hexagonal BaCu2 (P6/mmm), lattice parameters set to BaAu2 values by r2SCAN → density of states within about 0.2 eV of the Fermi level 0.374 states/eV per atom, mean Fermi velocity 5.576 10⁵ m/s
rhombohedral Mg3BeS2Se2 (R3m) by MN15-L → hole mass (harmonic mean over directions) 0.723 m_e